Relaxed structures from a DFT study of an ordered monolayer of the thiol C18H38S (R-SH → RS* + H*, R = octadecyl, H* on a surface anion) on bare wurtzite ZnO(10-10)

They can include metastable forms, forms that only their symmetry keeps from distorting, and reference structures, such as a clean host or a free molecule. Many lattices were held, and may come from another functional. Learned potentials proposed many of the starting structures, and made any amorphous part.

A slab (54 C, 114 H, 32 O, 3 S and 32 Zn atoms), relaxed in rev-vdW-DF2 with the first 32 atoms held:
235
Lattice="12.9026 0 0 0 5.1962 0 0 0 54" pbc="T T F"
O 1.611 1.972 1
O 4.837 1.972 1
O 8.062 1.972 1
O 11.288 1.972 1
Zn 1.607 0.163 1.344
Zn 4.833 0.163 1.344
Zn 8.059 0.163 1.344
Zn 11.284 0.163 1.344
Zn 3.224 2.578 1.815
Zn 6.45 2.578 1.815
Zn 9.675 2.578 1.815
Zn 12.901 2.578 1.815
O 3.22 4.541 1.964
O 6.446 4.541 1.964
O 9.671 4.541 1.964
O 12.897 4.541 1.964
O 0.003 1.941 3.765
O 3.228 1.941 3.765
O 6.454 1.941 3.765
O 9.68 1.941 3.765
Zn -0.001 5.179 3.878
Zn 3.225 5.179 3.878
Zn 6.45 5.179 3.878
Zn 9.676 5.179 3.878
Zn 1.616 2.556 4.675
Zn 4.841 2.556 4.675
Zn 8.067 2.556 4.675
Zn 11.293 2.556 4.675
O 1.612 4.53 4.758
O 4.838 4.53 4.758
O 8.064 4.53 4.758
O 11.289 4.53 4.758
O 8.059 1.932 6.556
O 11.327 1.936 6.592
O 1.601 1.953 6.624
O 4.843 1.956 6.609
Zn 1.583 5.163 6.649
Zn 4.841 5.17 6.634
Zn 8.08 5.158 6.64
Zn 11.305 5.146 6.661
Zn 9.683 2.523 7.537
Zn 3.22 2.542 7.593
Zn 6.487 2.535 7.569
O 0.01 4.53 7.644
O 3.228 4.536 7.589
O 6.45 4.528 7.6
O 9.669 4.511 7.582
Zn 12.892 2.532 7.672
O 9.605 1.881 9.365
Zn 3.176 5.178 9.421
Zn 6.488 5.182 9.424
O 6.556 1.946 9.459
O 3.253 1.954 9.51
Zn 9.784 5.13 9.469
O 12.854 1.926 9.588
Zn 12.787 5.126 9.556
O 1.616 4.421 10.409
O 4.831 4.512 10.41
Zn 4.895 2.42 10.505
Zn 11.154 2.537 10.537
O 8.032 4.47 10.491
O 11.258 4.466 10.474
Zn 1.571 2.414 10.645
Zn 8.12 2.399 10.665
H 1.699 4.92 11.294
H 4.832 4.925 11.309
H 8.058 4.879 11.383
S 9.753 1.955 12.37
S 5.737 1.809 12.516
S 2.07 1.306 12.567
H 9.411 4.342 12.777
H 4.179 3.638 12.9
H 12.592 0.889 13.039
C 9.672 3.479 13.407
C 5.036 3.237 13.465
H 5.806 4.027 13.506
C 0.578 1.162 13.634
H 12.849 3.222 13.805
H 10.697 3.673 13.759
H 7.746 2.925 14.221
H 0.802 0.313 14.304
C 0.335 2.419 14.462
H 7.962 0.164 14.627
C 8.711 3.327 14.582
H 3.752 2.141 14.801
H 3.229 4.625 14.783
H 1.303 2.786 14.851
C 4.538 2.914 14.864
H 11.319 1.784 15.27
H 9.11 2.574 15.286
C 8.48 4.657 15.308
H 5.353 2.499 15.487
C 3.982 4.201 15.479
H 4.789 4.96 15.527
H 9.457 5.129 15.538
C 12.287 2.177 15.639
H 11.579 4.213 15.854
H 12.712 1.382 16.284
H 6.72 3.992 16.374
C 12.056 3.433 16.478
H 6.834 1.292 16.614
C 7.677 4.498 16.6
H 2.123 0.621 16.676
H 2.517 3.324 16.816
H 0.135 3.85 16.781
C 3.353 4.049 16.859
C 7.386 0.625 17.305
H 8.218 3.823 17.29
C 2.851 0.192 17.395
H 3.696 0.909 17.425
H 10.244 2.736 17.442
H 8.341 1.145 17.526
H 4.088 3.618 17.567
C 11.208 3.198 17.729
H 10.423 0.012 17.854
H 11.711 2.461 18.385
H 5.64 5.128 18.378
C 10.942 4.484 18.512
C 6.586 0.462 18.599
H 1.075 1.943 18.599
H 5.708 2.438 18.59
H 1.339 4.625 18.743
C 2.21 0.111 18.777
H 11.91 4.959 18.772
C 1.776 1.471 19.317
C 6.269 1.788 19.289
H 7.142 5.002 19.296
H 2.654 2.144 19.366
H 7.214 2.327 19.504
H 9.164 3.786 19.534
H 2.924 4.842 19.486
H 9.307 1.088 19.833
C 10.122 4.283 19.786
H 4.537 1.078 20.375
C 9.837 0.398 20.518
H 0.047 3.267 20.537
H 4.543 3.585 20.539
H 10.651 3.586 20.465
H 0.223 0.743 20.635
C 5.472 1.632 20.585
C 1.117 1.394 20.692
H 10.797 0.897 20.759
C 5.13 2.967 21.247
H 6.041 1.002 21.295
C 0.72 2.757 21.254
H 1.618 3.4 21.334
H 1.805 0.892 21.4
H 6.065 3.533 21.433
H 8.065 4.919 21.566
C 9.02 0.235 21.8
H 8.19 2.233 21.786
H 3.425 2.255 22.377
C 8.729 1.568 22.489
H 12.032 2.032 22.531
H 11.889 4.554 22.48
H 3.412 4.774 22.494
H 9.556 4.76 22.499
C 0.034 2.667 22.616
C 4.356 2.826 22.558
H 9.686 2.081 22.711
C 12.551 4.026 23.194
C 4.013 4.168 23.203
H 0.7 2.14 23.328
H 4.947 2.218 23.27
H 0.553 4.658 23.29
H 4.945 4.744 23.37
H 6.963 0.918 23.564
H 7.085 3.431 23.735
C 7.92 1.435 23.779
H 10.822 0.625 24.435
C 7.631 2.78 24.445
H 2.327 3.46 24.363
H 2.302 0.784 24.457
H 8.46 0.779 24.49
H 10.947 3.3 24.453
C 3.256 4.038 24.525
H 8.589 3.3 24.649
C 11.856 3.925 24.55
C 11.48 0.085 25.144
C 2.913 0.187 25.163
H 12.389 0.709 25.242
H 3.86 3.44 25.234
H 3.844 0.769 25.316
H 12.514 3.384 25.259
H 5.878 2.14 25.545
C 6.835 2.664 25.744
H 5.982 4.654 25.697
H 1.247 4.669 26.347
H 9.752 1.877 26.405
H 1.196 1.992 26.425
C 6.547 4.014 26.401
H 9.874 4.556 26.403
C 2.173 0.061 26.495
H 7.383 2.018 26.458
C 10.786 5.176 26.501
H 7.504 4.543 26.584
C 10.421 1.336 27.102
C 1.826 1.408 27.126
H 11.333 1.958 27.183
H 11.444 4.628 27.205
H 2.791 4.67 27.201
H 2.753 2 27.256
H 4.824 3.362 27.535
H 4.9 0.682 27.683
C 5.777 3.897 27.716
C 5.485 0.048 28.377
H 8.837 0.618 28.396
H 0.183 0.703 28.353
H 8.721 3.132 28.354
H 0.109 3.204 28.413
H 6.347 3.26 28.419
H 6.438 0.587 28.545
C 9.751 1.24 28.473
C 1.113 1.291 28.474
C 0.778 2.647 29.096
C 9.387 2.604 29.061
H 10.298 3.225 29.135
H 1.745 0.715 29.176
H 10.42 0.702 29.174
H 1.702 3.251 29.166
H 3.792 4.566 29.536
H 3.842 1.912 29.676
C 4.736 5.118 29.704
C 4.432 1.271 30.352
H 7.802 1.893 30.382
H 12.112 1.936 30.436
C 8.714 2.512 30.43
H 5.328 4.494 30.399
C 0.136 2.532 30.477
H 5.36 1.816 30.589
H 8.427 3.505 30.809
H 12.784 3.521 30.89
H 0.818 2.036 31.187
H 9.386 2.051 31.172
H 3.863 1.156 31.288

A slab (36 C, 76 H, 24 O, 2 S and 24 Zn atoms), relaxed in rev-vdW-DF2 with the first 24 atoms held:
162
Lattice="9.677 0 0 0 5.1962 0 0 0 54" pbc="T T F"
O 1.611 1.972 1
O 4.837 1.972 1
O 8.062 1.972 1
Zn 1.607 0.163 1.344
Zn 4.833 0.163 1.344
Zn 8.059 0.163 1.344
Zn 3.224 2.578 1.815
Zn 6.45 2.578 1.815
Zn 9.676 2.578 1.815
O 3.22 4.541 1.964
O 6.446 4.541 1.964
O 9.671 4.541 1.964
O 0.003 1.941 3.765
O 3.228 1.941 3.765
O 6.454 1.941 3.765
Zn -0.001 5.179 3.878
Zn 3.225 5.179 3.878
Zn 6.45 5.179 3.878
Zn 1.616 2.556 4.675
Zn 4.841 2.556 4.675
Zn 8.067 2.556 4.675
O 1.612 4.53 4.758
O 4.838 4.53 4.758
O 8.064 4.53 4.758
O 1.576 1.945 6.579
O 4.883 1.94 6.587
O 8.051 1.955 6.626
Zn 1.605 5.165 6.643
Zn 4.866 5.153 6.653
Zn 8.044 5.165 6.654
Zn 3.23 2.537 7.491
O 3.222 4.52 7.55
Zn 9.67 2.546 7.606
O 9.67 4.54 7.614
Zn 6.448 2.538 7.664
O 6.464 4.535 7.651
O 3.201 1.885 9.329
Zn 3.339 5.116 9.433
O 0.001 1.963 9.524
Zn 9.66 5.19 9.453
O 6.407 1.937 9.59
Zn 6.347 5.141 9.558
O 1.603 4.461 10.391
O 8.066 4.477 10.442
Zn 1.644 2.429 10.516
Zn 4.693 2.572 10.458
O 4.813 4.473 10.477
Zn 8.028 2.46 10.633
H 1.784 4.898 11.265
H 8.119 4.955 11.331
S 2.929 1.569 12.199
S 8.482 1.462 12.609
H 6.119 1.158 13.151
H 1.045 3.64 13.329
H 6.244 3.625 13.265
C 6.983 1.619 13.661
C 2.189 1.883 13.849
H 1.345 1.179 13.903
C 6.652 3.042 14.114
C 1.683 3.284 14.16
H 2.527 3.994 14.253
H 7.579 3.554 14.433
H 7.203 0.994 14.543
H 2.938 1.561 14.592
H 4.741 2.463 14.942
H 4.753 4.969 14.998
H 9.428 5.069 15.08
H 9.67 2.547 15.261
C 5.643 3.012 15.269
C 0.841 3.235 15.441
C 5.224 4.379 15.808
C 0.301 4.583 15.911
H 6.073 2.416 16.099
H 6.124 4.946 16.117
H 1.142 0.063 16.156
H 1.433 2.776 16.258
H 3.376 3.691 16.699
H 3.327 1.014 16.765
H 8.018 1.131 16.841
H 8.2 3.801 16.868
C 4.268 4.273 16.999
C 9.059 4.45 17.125
C 3.82 0.426 17.564
C 8.548 0.593 17.653
H 4.752 3.684 17.803
H 4.709 1.015 17.863
H 9.409 1.235 17.922
H 9.597 3.921 17.938
H 1.889 2.21 18.493
H 1.991 4.889 18.462
H 6.598 2.341 18.59
H 6.755 5.015 18.588
C 2.87 0.299 18.756
C 7.621 0.453 18.858
C 2.396 1.646 19.302
C 7.123 1.793 19.397
H 3.274 2.258 19.587
H 3.368 4.925 19.565
H 7.991 2.425 19.669
H 8.148 5.103 19.665
H 0.578 0.906 20.218
H 0.458 3.427 20.22
H 5.326 1.027 20.332
H 5.183 3.549 20.336
C 1.452 1.524 20.499
C 6.196 1.657 20.604
C 0.971 2.874 21.033
C 5.705 2.998 21.144
H 1.96 0.969 21.313
H 1.846 3.494 21.307
H 6.721 1.106 21.41
H 6.576 3.626 21.415
H 8.836 2.137 21.963
H 8.715 4.659 21.953
H 3.904 2.241 22.077
H 3.77 4.764 22.084
C 0.034 2.758 22.235
C 4.776 2.867 22.349
C 9.231 4.109 22.765
C 4.291 4.21 22.891
H 0.548 2.208 23.049
H 0.429 4.731 23.035
H 5.298 2.314 23.155
H 5.164 4.834 23.163
H 7.295 0.697 23.694
H 7.423 3.371 23.702
H 2.368 0.79 23.842
H 2.484 3.463 23.822
C 8.298 3.994 23.971
C 3.361 4.081 24.097
C 7.818 0.148 24.503
C 2.885 0.229 24.645
H 8.694 0.772 24.767
H 8.816 3.444 24.782
H 3.762 0.846 24.92
H 3.88 3.52 24.9
H 5.87 1.92 25.465
H 6.017 4.603 25.451
H 0.963 2.007 25.599
H 1.078 4.68 25.573
C 6.894 0.029 25.715
C 1.955 0.1 25.851
C 6.419 1.376 26.259
C 1.478 1.443 26.403
H 7.297 2.006 26.5
H 7.418 4.672 26.52
H 2.355 2.059 26.683
H 2.472 4.735 26.654
H 4.65 0.631 27.255
H 9.343 0.706 27.321
H 4.515 3.174 27.268
H 9.245 3.25 27.369
C 5.53 1.256 27.497
C 0.544 1.314 27.607
C 5.07 2.61 28.037
C 0.082 2.665 28.15
H 6.081 0.709 28.286
H 5.93 3.229 28.338
H 1.058 0.747 28.405
H 0.939 3.267 28.496
H 4.41 2.499 28.912
H 9.063 2.55 28.996
